Relaxed structures from a DFT study of the reaction N-H* + Ti(NMe2)4 → N-Ti(NMe2)3* + HNMe2 (first ligand exchange) on GaN(10-10), with one NH2 on each top Ga and one H on each top N

They can include metastable forms, forms that only their symmetry keeps from distorting, and reference structures, such as a clean host or a free molecule. Many lattices were held, and may come from another functional. Learned potentials proposed many of the starting structures, and made any amorphous part.

A slab (8 C, 48 Ga, 60 H, 64 N and 1 Ti atoms), relaxed in r2SCAN+rVV10 with the first 72 atoms held:
181
Lattice="10.8451 0 0 -4.9375 9.0948 0 0 0 32.5" pbc="T T F"
H 2.153 0.94 6
H 4.947 2.454 6.001
H 7.739 3.969 6
H -0.313 5.485 6.001
H 2.476 7.003 6
H 5.271 8.517 6.001
H 4.32 0.944 6.148
H 7.113 2.458 6.148
H -0.94 3.975 6.149
H 1.854 5.49 6.149
H 4.644 7.007 6.148
H -3.407 8.523 6.148
N 1.445 0.383 6.471
N 4.237 1.899 6.471
N 7.03 3.414 6.471
N -1.023 4.93 6.472
N 1.769 6.446 6.472
N 4.561 7.962 6.471
H 8.385 1.216 7.479
H 0.332 2.733 7.479
H 3.125 4.248 7.479
H 5.918 5.764 7.479
H -2.135 7.279 7.479
H 0.656 8.796 7.479
Ga 1.394 0.711 8.309
Ga 4.186 2.227 8.309
Ga 6.979 3.743 8.309
Ga -1.074 5.258 8.309
Ga 1.718 6.775 8.31
Ga 4.51 8.29 8.309
N 8.537 0.934 8.448
N 0.484 2.45 8.448
N 3.276 3.966 8.448
N 6.068 5.481 8.448
N -1.985 6.997 8.448
N 0.807 8.513 8.448
Ga 6.809 0.778 9.312
N 3.084 0.95 9.274
Ga -1.244 2.294 9.312
N 5.876 2.466 9.274
Ga 1.548 3.81 9.312
N 8.668 3.982 9.274
Ga 4.341 5.326 9.312
N 0.615 5.498 9.275
Ga -3.712 6.841 9.312
N 3.407 7.013 9.274
Ga -0.92 8.357 9.312
N 6.199 8.529 9.274
N 7.122 0.198 11.128
Ga 2.79 1.514 11.105
N -0.93 1.714 11.127
Ga 5.582 3.03 11.106
N 1.862 3.23 11.127
Ga 8.374 4.546 11.106
N 4.654 4.745 11.127
Ga 0.321 6.062 11.106
N -3.399 6.261 11.127
Ga 3.113 7.577 11.106
N -0.607 7.777 11.128
Ga 5.905 9.093 11.105
Ga 5.421 0.001 12.048
N 1.697 0.198 12.031
Ga 8.213 1.517 12.048
N 4.489 1.714 12.031
Ga 0.16 3.033 12.048
N 7.282 3.229 12.032
Ga 2.952 4.549 12.048
N -0.771 4.745 12.032
Ga 5.745 6.064 12.048
N 2.021 6.261 12.031
Ga -2.309 7.58 12.048
N 4.813 7.777 12.031
Ga 1.395 0.759 13.869
N 8.516 0.957 13.882
Ga 4.183 2.276 13.866
N 0.462 2.471 13.885
Ga 6.979 3.789 13.866
N 3.251 3.987 13.881
Ga -1.073 5.305 13.866
N 6.048 5.503 13.88
Ga 1.716 6.823 13.867
N -2.005 7.02 13.879
Ga 4.509 8.339 13.867
N 0.785 8.535 13.881
Ga 6.815 0.757 14.807
N 3.095 0.959 14.801
Ga 9.608 2.272 14.815
N 5.884 2.471 14.788
Ga 1.554 3.786 14.816
N -2.164 3.987 14.79
Ga 4.346 5.305 14.803
N 0.626 5.503 14.795
Ga -3.706 6.824 14.803
N 3.418 7.022 14.791
Ga -0.914 8.336 14.81
N 6.207 8.539 14.798
Ga -0.008 0.02 16.622
N 7.114 0.205 16.641
Ga 2.781 1.529 16.626
Ga 5.568 3.05 16.606
Ga -2.477 4.57 16.608
N 4.636 4.74 16.631
Ga 0.311 6.084 16.616
N 7.442 6.266 16.631
Ga 3.101 7.6 16.611
N -0.62 7.779 16.64
N 9.901 1.716 16.655
N 1.854 3.226 16.654
N 1.711 0.177 17.509
N 4.514 1.683 17.506
N 7.288 3.218 17.483
N -0.758 4.726 17.496
N 2.039 6.239 17.494
N 4.835 7.739 17.489
Ga 8.205 1.508 17.6
Ga 0.167 3 17.622
Ga 2.953 4.524 17.609
Ga 5.763 6.008 17.594
Ga -2.305 7.548 17.611
Ga 0.499 9.042 17.621
H 1.494 0.562 18.44
H 7.097 3.618 18.413
H -0.932 5.093 18.438
H 1.837 6.649 18.419
H 4.654 8.039 18.449
H 4.378 2.031 18.458
N 6.099 5.325 19.317
N 0.868 8.296 19.307
N 8.433 0.964 19.421
N 0.515 2.347 19.358
N 3.337 4.006 19.389
N -1.969 6.922 19.359
H 7.943 0.071 19.51
H 9.418 0.737 19.55
H 5.295 4.757 19.601
H -2.642 6.206 19.628
H 0.107 7.682 19.599
H 2.967 3.106 19.674
H 1.134 2.998 19.833
H -0.3 2.302 19.977
H 6.216 6.03 20.039
H 3.05 4.673 20.099
H -2.015 7.641 20.076
H 1.079 8.919 20.089
H 6.295 2.497 20.216
H 8.161 3.607 20.313
H 3.842 6.911 20.414
H 6.106 8.214 20.477
H 4.777 1.653 20.582
H -1.135 4.434 20.569
C 5.689 2.088 21.029
C -1.955 3.896 21.074
C 3.714 7.269 21.455
C 5.81 8.446 21.521
H 2.637 7.363 21.632
H 5.351 2.935 21.653
H -2.445 4.632 21.738
N 4.381 8.526 21.68
H 0.377 0.304 21.774
N 6.421 1.095 21.782
N -1.465 2.747 21.8
Ti 8.373 1.088 21.971
H 4.107 6.472 22.111
H 0.46 3.529 22.176
H 6.253 7.66 22.159
H -0.191 8.98 22.225
C 5.55 0.442 22.739
C -0.418 3.135 22.72
H -0.092 2.285 23.323
H 5.058 1.166 23.411
H -0.748 3.934 23.406
H 1.172 8.831 23.356
N 8.447 0.969 23.89
H 7.453 2.82 23.966
H 4.488 8.244 24.182
C 7.865 2.062 24.64
C 4.058 9.059 24.765
H 7.049 1.716 25.296
H 8.61 2.554 25.287
H 9.784 0.379 25.418
H 3.288 8.639 25.436

A slab (8 C, 48 Ga, 60 H, 64 N and 1 Ti atoms), relaxed in r2SCAN+rVV10 with the first 72 atoms held:
181
Lattice="10.8451 0 0 -4.9375 9.0948 0 0 0 32.5" pbc="T T F"
H 2.153 0.94 6
H 4.947 2.454 6.001
H 7.739 3.969 6
H -0.313 5.485 6.001
H 2.476 7.003 6
H 5.271 8.517 6.001
H 4.32 0.944 6.148
H 7.113 2.458 6.148
H -0.94 3.975 6.149
H 1.854 5.49 6.149
H 4.644 7.007 6.148
H -3.407 8.523 6.148
N 1.445 0.383 6.471
N 4.237 1.899 6.471
N 7.03 3.414 6.471
N -1.023 4.93 6.472
N 1.769 6.446 6.472
N 4.561 7.962 6.471
H 8.385 1.216 7.479
H 0.332 2.733 7.479
H 3.125 4.248 7.479
H 5.918 5.764 7.479
H -2.135 7.279 7.479
H 0.656 8.796 7.479
Ga 1.394 0.711 8.309
Ga 4.186 2.227 8.309
Ga 6.979 3.743 8.309
Ga -1.074 5.258 8.309
Ga 1.718 6.775 8.31
Ga 4.51 8.29 8.309
N 8.537 0.934 8.448
N 0.484 2.45 8.448
N 3.276 3.966 8.448
N 6.068 5.481 8.448
N -1.985 6.997 8.448
N 0.807 8.513 8.448
Ga 6.809 0.778 9.312
N 3.084 0.95 9.274
Ga -1.244 2.294 9.312
N 5.876 2.466 9.274
Ga 1.548 3.81 9.312
N 8.668 3.982 9.274
Ga 4.341 5.326 9.312
N 0.615 5.498 9.275
Ga -3.712 6.841 9.312
N 3.407 7.013 9.274
Ga -0.92 8.357 9.312
N 6.199 8.529 9.274
N 7.122 0.198 11.128
Ga 2.79 1.514 11.105
N -0.93 1.714 11.127
Ga 5.582 3.03 11.106
N 1.862 3.23 11.127
Ga 8.374 4.546 11.106
N 4.654 4.745 11.127
Ga 0.321 6.062 11.106
N -3.399 6.261 11.127
Ga 3.113 7.577 11.106
N -0.607 7.777 11.128
Ga 5.905 9.093 11.105
Ga 5.421 0.001 12.048
N 1.697 0.198 12.031
Ga 8.213 1.517 12.048
N 4.489 1.714 12.031
Ga 0.16 3.033 12.048
N 7.282 3.229 12.032
Ga 2.952 4.549 12.048
N -0.771 4.745 12.032
Ga 5.745 6.064 12.048
N 2.021 6.261 12.031
Ga -2.309 7.58 12.048
N 4.813 7.777 12.031
Ga 1.394 0.76 13.867
N 8.514 0.957 13.886
Ga 4.188 2.275 13.867
N 0.454 2.468 13.886
Ga 6.98 3.787 13.868
N 3.253 3.985 13.877
Ga -1.075 5.303 13.866
N 6.048 5.502 13.879
Ga 1.716 6.826 13.865
N -2.005 7.018 13.877
Ga 4.509 8.34 13.865
N 0.791 8.541 13.886
Ga 6.822 0.761 14.831
N 3.096 0.958 14.792
Ga 9.6 2.268 14.828
N 5.887 2.472 14.796
Ga 1.552 3.786 14.801
N -2.164 3.987 14.794
Ga 4.346 5.302 14.8
N 0.626 5.503 14.786
Ga 7.139 6.823 14.799
N 3.418 7.021 14.787
Ga -0.912 8.337 14.803
N -4.636 8.539 14.793
Ga -0.011 0.027 16.614
Ga 2.785 1.532 16.614
Ga 5.582 3.043 16.619
N 1.855 3.228 16.633
Ga -2.476 4.561 16.614
N 4.639 4.735 16.63
Ga 0.311 6.086 16.604
N 7.439 6.259 16.629
Ga 3.097 7.61 16.603
N -0.621 7.778 16.633
N 7.121 0.216 16.671
N 9.889 1.713 16.672
N 1.713 0.179 17.494
N 4.509 1.684 17.508
N 7.301 3.214 17.506
N -0.747 4.724 17.496
N 2.038 6.246 17.481
N 4.831 7.748 17.476
Ga 0.178 2.994 17.606
Ga 2.947 4.526 17.588
Ga 5.751 6.022 17.576
Ga -2.31 7.552 17.589
Ga 0.496 9.042 17.624
Ga 8.225 1.489 17.716
H 1.512 0.57 18.425
H 7.088 3.638 18.418
H -0.923 5.093 18.436
H 1.829 6.64 18.41
H 4.625 8.117 18.409
H 4.349 2.039 18.454
N 0.503 2.284 19.331
N 6.051 5.332 19.305
N 0.789 8.266 19.321
H 7.716 0.062 19.439
N 3.248 3.966 19.373
N -2.014 6.935 19.354
N 8.356 0.867 19.505
H 2.698 3.14 19.6
H 5.253 4.759 19.593
H -2.687 6.214 19.606
H 0.013 7.65 19.567
H -0.366 1.879 19.686
H 6.162 2.521 20.039
H 0.737 3.007 20.005
H 6.194 6.031 20.026
H 2.991 4.667 20.062
H -2.08 7.658 20.065
H 0.941 8.905 20.102
H 8.042 3.753 20.241
H 4.621 8.537 20.289
H -1.186 4.463 20.445
H 4.66 1.722 20.549
H 2.926 7.151 20.795
C 5.601 2.173 20.909
C -2.024 3.978 20.972
H 4.373 6.192 21.216
N 4.591 8.314 21.287
H -4.314 9.082 21.292
H 5.309 3.059 21.5
C 3.794 7.092 21.462
Ti 8.318 1.127 21.555
H 6.46 7.325 21.579
N 6.372 1.225 21.682
N 9.253 2.797 21.673
H -2.435 4.737 21.664
C 5.97 8.286 21.79
H 0.349 3.518 22.077
H 4.693 0.079 22.23
H 3.426 7.006 22.483
C -0.532 3.112 22.604
C 5.533 0.624 22.697
H 6.007 8.461 22.864
H -0.222 2.223 23.156
H -0.845 3.881 23.33
H 1.163 9.013 23.304
H 5.085 1.379 23.365
N 8.523 0.673 23.481
H 7.61 2.578 23.689
H 4.412 7.857 23.883
C 7.989 1.756 24.301
C 4.003 8.729 24.388
H 7.165 1.404 24.941
H 8.765 2.161 24.971
H 3.163 8.378 25.015
H 4.775 9.091 25.092

A slab (8 C, 48 Ga, 60 H, 64 N and 1 Ti atoms), relaxed in r2SCAN+rVV10 with the first 72 atoms held:
181
Lattice="10.8451 0 0 -4.9375 9.0948 0 0 0 32.5" pbc="T T F"
H 2.153 0.94 6
H 4.947 2.454 6.001
H 7.739 3.969 6
H -0.313 5.485 6.001
H 2.476 7.003 6
H 5.271 8.517 6.001
H 4.32 0.944 6.148
H 7.113 2.458 6.148
H -0.94 3.975 6.149
H 1.854 5.49 6.149
H 4.644 7.007 6.148
H -3.407 8.523 6.148
N 1.445 0.383 6.471
N 4.237 1.899 6.471
N 7.03 3.414 6.471
N -1.023 4.93 6.472
N 1.769 6.446 6.472
N 4.561 7.962 6.471
H 8.385 1.216 7.479
H 0.332 2.733 7.479
H 3.125 4.248 7.479
H 5.918 5.764 7.479
H -2.135 7.279 7.479
H 0.656 8.796 7.479
Ga 1.394 0.711 8.309
Ga 4.186 2.227 8.309
Ga 6.979 3.743 8.309
Ga -1.074 5.258 8.309
Ga 1.718 6.775 8.31
Ga 4.51 8.29 8.309
N 8.537 0.934 8.448
N 0.484 2.45 8.448
N 3.276 3.966 8.448
N 6.068 5.481 8.448
N -1.985 6.997 8.448
N 0.807 8.513 8.448
Ga 6.809 0.778 9.312
N 3.084 0.95 9.274
Ga -1.244 2.294 9.312
N 5.876 2.466 9.274
Ga 1.548 3.81 9.312
N 8.668 3.982 9.274
Ga 4.341 5.326 9.312
N 0.615 5.498 9.275
Ga -3.712 6.841 9.312
N 3.407 7.013 9.274
Ga -0.92 8.357 9.312
N 6.199 8.529 9.274
N 7.122 0.198 11.128
Ga 2.79 1.514 11.105
N -0.93 1.714 11.127
Ga 5.582 3.03 11.106
N 1.862 3.23 11.127
Ga 8.374 4.546 11.106
N 4.654 4.745 11.127
Ga 0.321 6.062 11.106
N -3.399 6.261 11.127
Ga 3.113 7.577 11.106
N -0.607 7.777 11.128
Ga 5.905 9.093 11.105
Ga 5.421 0.001 12.048
N 1.697 0.198 12.031
Ga 8.213 1.517 12.048
N 4.489 1.714 12.031
Ga 0.16 3.033 12.048
N 7.282 3.229 12.032
Ga 2.952 4.549 12.048
N -0.771 4.745 12.032
Ga 5.745 6.064 12.048
N 2.021 6.261 12.031
Ga -2.309 7.58 12.048
N 4.813 7.777 12.031
Ga 1.395 0.76 13.869
N 8.516 0.957 13.882
Ga 4.183 2.276 13.866
N 0.462 2.472 13.885
Ga 6.979 3.79 13.866
N 3.251 3.987 13.88
Ga -1.073 5.306 13.867
N 6.047 5.504 13.879
Ga 1.715 6.823 13.867
N -2.005 7.02 13.878
Ga 4.509 8.339 13.866
N 0.784 8.535 13.881
Ga 6.814 0.757 14.805
N 3.094 0.959 14.8
Ga 9.608 2.273 14.814
N 5.884 2.471 14.787
Ga 1.554 3.787 14.815
N -2.165 3.987 14.79
Ga 4.345 5.305 14.801
N 0.626 5.503 14.795
Ga -3.706 6.824 14.802
N 3.418 7.022 14.789
Ga -0.916 8.336 14.811
N 6.208 8.539 14.797
Ga -0.008 0.02 16.62
N 7.112 0.205 16.639
Ga 2.78 1.529 16.625
Ga 5.567 3.049 16.605
Ga -2.478 4.57 16.608
N 4.636 4.739 16.629
Ga 0.31 6.083 16.617
N 7.441 6.265 16.631
Ga 3.098 7.6 16.608
N -0.622 7.778 16.64
N 9.9 1.715 16.654
N 1.853 3.226 16.653
N 1.71 0.177 17.509
N 4.513 1.683 17.505
N 7.288 3.217 17.484
N -0.759 4.724 17.497
N 2.039 6.238 17.492
N 4.833 7.739 17.486
Ga 8.204 1.506 17.598
Ga 0.166 2.998 17.621
Ga 2.953 4.523 17.606
Ga 5.762 6.008 17.591
Ga -2.307 7.547 17.612
Ga 0.498 9.041 17.619
H 1.495 0.562 18.439
H 7.098 3.616 18.414
H -0.933 5.089 18.44
H 1.839 6.648 18.419
H 4.652 8.037 18.445
H 4.377 2.034 18.457
N 6.1 5.324 19.315
N 0.864 8.292 19.306
N 8.43 0.959 19.42
N 0.516 2.349 19.36
N 3.34 3.992 19.381
N -1.974 6.916 19.361
H 7.934 0.069 19.506
H 9.413 0.724 19.548
H 5.306 4.741 19.596
H -2.646 6.198 19.624
H 0.101 7.678 19.594
H 2.935 3.106 19.665
H 1.11 3.017 19.845
H -0.303 2.28 19.969
H 6.206 6.028 20.04
H 3.084 4.668 20.095
H -2.023 7.632 20.081
H 1.073 8.913 20.09
H 6.309 2.487 20.215
H 8.192 3.602 20.313
H 3.834 6.908 20.386
H 6.099 8.217 20.457
H 4.776 1.67 20.583
H -1.108 4.423 20.611
C 5.698 2.087 21.028
C -1.94 3.881 21.092
C 3.712 7.252 21.433
C 5.805 8.436 21.505
H 2.637 7.338 21.621
H 5.378 2.939 21.656
N 4.376 8.508 21.672
H 0.369 0.292 21.77
N 6.414 1.078 21.776
N -1.468 2.723 21.816
H -2.442 4.612 21.754
Ti 8.364 1.066 21.975
H 4.114 6.447 22.075
H 6.253 7.643 22.131
H 0.459 3.489 22.217
H -0.222 8.994 22.21
C 5.531 0.434 22.728
C -0.426 3.095 22.749
H -0.109 2.237 23.346
H 1.14 8.804 23.337
H 5.056 1.16 23.409
H -0.758 3.887 23.442
N 8.418 0.927 23.894
H 7.42 2.777 23.98
H 4.46 8.201 24.181
C 7.823 2.009 24.649
C 4.011 9.005 24.765
H 6.999 1.655 25.289
H 8.559 2.494 25.312
H 9.717 0.317 25.445
H 3.226 8.57 25.409

A slab (8 C, 48 Ga, 60 H, 64 N and 1 Ti atoms), relaxed in r2SCAN+rVV10 with the first 72 atoms held:
181
Lattice="10.8451 0 0 -4.9375 9.0948 0 0 0 32.5" pbc="T T F"
H 2.153 0.94 6
H 4.947 2.454 6.001
H 7.739 3.969 6
H -0.313 5.485 6.001
H 2.476 7.003 6
H 5.271 8.517 6.001
H 4.32 0.944 6.148
H 7.113 2.458 6.148
H -0.94 3.975 6.149
H 1.854 5.49 6.149
H 4.644 7.007 6.148
H -3.407 8.523 6.148
N 1.445 0.383 6.471
N 4.237 1.899 6.471
N 7.03 3.414 6.471
N -1.023 4.93 6.472
N 1.769 6.446 6.472
N 4.561 7.962 6.471
H 8.385 1.216 7.479
H 0.332 2.733 7.479
H 3.125 4.248 7.479
H 5.918 5.764 7.479
H -2.135 7.279 7.479
H 0.656 8.796 7.479
Ga 1.394 0.711 8.309
Ga 4.186 2.227 8.309
Ga 6.979 3.743 8.309
Ga -1.074 5.258 8.309
Ga 1.718 6.775 8.31
Ga 4.51 8.29 8.309
N 8.537 0.934 8.448
N 0.484 2.45 8.448
N 3.276 3.966 8.448
N 6.068 5.481 8.448
N -1.985 6.997 8.448
N 0.807 8.513 8.448
Ga 6.809 0.778 9.312
N 3.084 0.95 9.274
Ga -1.244 2.294 9.312
N 5.876 2.466 9.274
Ga 1.548 3.81 9.312
N 8.668 3.982 9.274
Ga 4.341 5.326 9.312
N 0.615 5.498 9.275
Ga -3.712 6.841 9.312
N 3.407 7.013 9.274
Ga -0.92 8.357 9.312
N 6.199 8.529 9.274
N 7.122 0.198 11.128
Ga 2.79 1.514 11.105
N -0.93 1.714 11.127
Ga 5.582 3.03 11.106
N 1.862 3.23 11.127
Ga 8.374 4.546 11.106
N 4.654 4.745 11.127
Ga 0.321 6.062 11.106
N -3.399 6.261 11.127
Ga 3.113 7.577 11.106
N -0.607 7.777 11.128
Ga 5.905 9.093 11.105
Ga 5.421 0.001 12.048
N 1.697 0.198 12.031
Ga 8.213 1.517 12.048
N 4.489 1.714 12.031
Ga 0.16 3.033 12.048
N 7.282 3.229 12.032
Ga 2.952 4.549 12.048
N -0.771 4.745 12.032
Ga 5.745 6.064 12.048
N 2.021 6.261 12.031
Ga -2.309 7.58 12.048
N 4.813 7.777 12.031
Ga 1.396 0.759 13.87
N 8.515 0.957 13.881
Ga 4.182 2.276 13.865
N 0.461 2.47 13.884
Ga 6.979 3.789 13.866
N 3.251 3.988 13.879
Ga -1.071 5.308 13.865
N 6.047 5.503 13.88
Ga 1.717 6.823 13.869
N -2.006 7.02 13.88
Ga 4.508 8.339 13.868
N 0.783 8.532 13.879
Ga 6.812 0.753 14.803
N 3.095 0.958 14.798
Ga 9.607 2.271 14.811
N 5.884 2.469 14.785
Ga 1.554 3.788 14.811
N -2.161 3.988 14.786
Ga 4.344 5.306 14.803
N 0.626 5.504 14.795
Ga 7.137 6.825 14.803
N 3.42 7.024 14.797
Ga -0.916 8.335 14.813
N 6.206 8.539 14.8
Ga -0.002 0.017 16.626
N 7.113 0.2 16.637
Ga 2.785 1.53 16.625
Ga 5.562 3.052 16.6
N 1.852 3.225 16.642
Ga -2.474 4.58 16.6
N 4.63 4.744 16.632
Ga 0.313 6.085 16.619
N 7.436 6.27 16.633
Ga 3.101 7.598 16.621
N -0.621 7.778 16.643
N 9.901 1.707 16.654
N 1.717 0.177 17.509
N 4.517 1.685 17.509
N 7.286 3.233 17.46
N -0.755 4.721 17.497
N 2.039 6.238 17.498
N 4.834 7.75 17.515
Ga 8.203 1.523 17.574
Ga 0.171 2.995 17.617
Ga 2.947 4.518 17.609
Ga 5.759 6.005 17.598
Ga -2.307 7.548 17.616
Ga 0.499 9.043 17.628
H 1.507 0.576 18.437
H 7.1 3.621 18.395
H -0.933 5.085 18.441
H 1.825 6.644 18.424
H 4.354 2.058 18.451
H 4.683 8.05 18.48
N 0.491 2.27 19.327
N 6.078 5.27 19.309
N 0.811 8.261 19.312
N 3.286 3.889 19.363
N -1.996 6.89 19.359
N 8.174 1.146 19.454
H 8.14 0.131 19.556
H 2.687 3.101 19.602
H 5.295 4.663 19.564
H -2.666 6.161 19.6
H 0.022 7.678 19.594
H 7.214 1.413 19.676
H -0.375 1.895 19.719
H 0.77 2.975 20.004
H 3.145 4.582 20.093
H 6.173 5.943 20.062
H -2.067 7.592 20.091
H 1.069 8.848 20.103
H 6.207 8.171 20.231
H 8.393 3.581 20.344
H 3.892 6.845 20.312
H -0.915 4.382 20.703
H 4.935 1.801 20.79
H 6.366 2.855 20.826
C -1.778 3.864 21.157
C 3.835 7.241 21.345
C 5.943 8.411 21.279
C 5.77 2.156 21.422
H 0.522 0.269 21.511
N 4.522 8.501 21.489
H 2.772 7.347 21.586
H -2.297 4.617 21.779
N 6.567 1.065 21.941
N -1.362 2.715 21.928
H 6.403 7.628 21.911
Ti 8.532 1.024 21.995
H 4.262 6.461 22.002
H 5.309 2.75 22.232
H 0.586 3.435 22.321
H -0.006 8.849 22.25
C 5.764 0.224 22.806
C -0.315 3.083 22.857
H 1.429 8.522 23.247
H -0.029 2.234 23.479
H -0.625 3.908 23.521
H 5.312 0.799 23.631
N 8.72 0.708 23.886
H 4.876 8.022 23.924
H 7.631 2.473 24.229
C 4.45 8.753 24.612
C 8.142 1.683 24.787
H 10.203 0.054 25.243
H 3.759 8.227 25.293
H 8.912 2.16 25.417
H 7.41 1.22 25.469

A slab (8 C, 48 Ga, 60 H, 64 N and 1 Ti atoms), relaxed in r2SCAN+rVV10 with the first 72 atoms held:
181
Lattice="10.8451 0 0 -4.9375 9.0948 0 0 0 32.5" pbc="T T F"
H 2.153 0.94 6
H 4.947 2.454 6.001
H 7.739 3.969 6
H -0.313 5.485 6.001
H 2.476 7.003 6
H 5.271 8.517 6.001
H 4.32 0.944 6.148
H 7.113 2.458 6.148
H -0.94 3.975 6.149
H 1.854 5.49 6.149
H 4.644 7.007 6.148
H -3.407 8.523 6.148
N 1.445 0.383 6.471
N 4.237 1.899 6.471
N 7.03 3.414 6.471
N -1.023 4.93 6.472
N 1.769 6.446 6.472
N 4.561 7.962 6.471
H 8.385 1.216 7.479
H 0.332 2.733 7.479
H 3.125 4.248 7.479
H 5.918 5.764 7.479
H -2.135 7.279 7.479
H 0.656 8.796 7.479
Ga 1.394 0.711 8.309
Ga 4.186 2.227 8.309
Ga 6.979 3.743 8.309
Ga -1.074 5.258 8.309
Ga 1.718 6.775 8.31
Ga 4.51 8.29 8.309
N 8.537 0.934 8.448
N 0.484 2.45 8.448
N 3.276 3.966 8.448
N 6.068 5.481 8.448
N -1.985 6.997 8.448
N 0.807 8.513 8.448
Ga 6.809 0.778 9.312
N 3.084 0.95 9.274
Ga -1.244 2.294 9.312
N 5.876 2.466 9.274
Ga 1.548 3.81 9.312
N 8.668 3.982 9.274
Ga 4.341 5.326 9.312
N 0.615 5.498 9.275
Ga -3.712 6.841 9.312
N 3.407 7.013 9.274
Ga -0.92 8.357 9.312
N 6.199 8.529 9.274
N 7.122 0.198 11.128
Ga 2.79 1.514 11.105
N -0.93 1.714 11.127
Ga 5.582 3.03 11.106
N 1.862 3.23 11.127
Ga 8.374 4.546 11.106
N 4.654 4.745 11.127
Ga 0.321 6.062 11.106
N -3.399 6.261 11.127
Ga 3.113 7.577 11.106
N -0.607 7.777 11.128
Ga 5.905 9.093 11.105
Ga 5.421 0.001 12.048
N 1.697 0.198 12.031
Ga 8.213 1.517 12.048
N 4.489 1.714 12.031
Ga 0.16 3.033 12.048
N 7.282 3.229 12.032
Ga 2.952 4.549 12.048
N -0.771 4.745 12.032
Ga 5.745 6.064 12.048
N 2.021 6.261 12.031
Ga -2.309 7.58 12.048
N 4.813 7.777 12.031
Ga 1.397 0.758 13.868
N 8.516 0.956 13.881
Ga 4.186 2.276 13.868
N 0.465 2.472 13.879
Ga 6.978 3.79 13.868
N 3.254 3.988 13.88
Ga -1.074 5.308 13.867
N 6.047 5.503 13.881
Ga 1.716 6.824 13.867
N -2.008 7.019 13.882
Ga 4.511 8.338 13.867
N 0.783 8.535 13.881
Ga 6.814 0.756 14.806
N 3.096 0.958 14.798
Ga -1.235 2.276 14.803
N 5.886 2.473 14.796
Ga 1.555 3.788 14.807
N -2.165 3.99 14.795
Ga 4.347 5.304 14.807
N 0.625 5.504 14.794
Ga 7.138 6.82 14.81
N 3.419 7.021 14.79
Ga -0.917 8.335 14.812
N -4.634 8.537 14.795
Ga -0.011 0.02 16.617
N 7.108 0.199 16.638
Ga 2.784 1.535 16.621
N 9.908 1.719 16.634
Ga 5.571 3.051 16.618
N 1.853 3.23 16.64
Ga -2.476 4.569 16.617
N 4.64 4.744 16.64
Ga 0.313 6.084 16.615
N 7.433 6.261 16.644
Ga 3.105 7.6 16.611
N -0.624 7.776 16.645
N 1.714 0.178 17.504
N 4.51 1.688 17.512
N 7.298 3.214 17.498
N -0.752 4.723 17.508
N 2.039 6.241 17.491
N 4.831 7.753 17.496
Ga 8.216 1.489 17.586
Ga 0.169 2.996 17.607
Ga 2.952 4.52 17.606
Ga 5.746 6.026 17.61
Ga -2.309 7.545 17.612
Ga 0.492 9.05 17.621
H 1.536 0.555 18.443
H 4.332 2.065 18.45
H 7.12 3.587 18.439
H -0.934 5.101 18.446
H 1.843 6.639 18.421
H 4.638 8.143 18.428
N 8.559 0.815 19.305
N 0.811 8.288 19.316
N 0.516 2.332 19.35
N 3.262 3.883 19.361
N 6.041 5.353 19.356
N -2.016 6.886 19.363
H 7.857 0.158 19.633
H -0.187 1.643 19.616
H 2.567 3.176 19.603
H 5.296 4.694 19.592
H -2.736 6.205 19.607
H 0.056 7.648 19.565
H 8.724 1.485 20.051
H 0.495 3.047 20.072
H 3.196 4.604 20.076
H 6.023 6.066 20.081
H -2.041 7.6 20.086
H 0.95 8.906 20.112
H 6.032 2.347 20.512
H 3.337 7.044 20.601
H 4.508 1.482 20.708
H -1.54 3.982 20.761
H 5.468 8.305 20.762
H 7.589 3.574 20.898
C 5.333 1.959 21.26
C 8.5 3.739 21.477
C 3.178 7.262 21.674
H 4.899 2.819 21.796
H 2.099 7.302 21.841
C 5.239 8.464 21.83
H 10.65 0.31 22.124
H -2.509 4.645 22.086
N 3.811 8.503 22.056
N 5.976 1.012 22.152
H 3.589 6.412 22.246
N 8.841 2.598 22.3
H -0.589 8.763 22.271
H 0.073 2.998 22.44
H 5.713 7.648 22.403
Ti 7.842 0.982 22.652
C 4.994 0.278 22.927
C -0.812 2.856 23.083
H 4.334 0.954 23.495
H 0.544 8.703 23.639
H -0.921 3.769 23.692
H -0.603 2.025 23.763
N 7.874 0.726 24.544
H 7.01 2.636 24.705
H 3.792 7.925 24.707
C 7.332 1.805 25.342
C 3.385 8.711 25.346
H 6.459 1.478 25.931
H 2.56 8.281 25.941
H 8.077 2.2 26.053
H 4.166 9.015 26.063
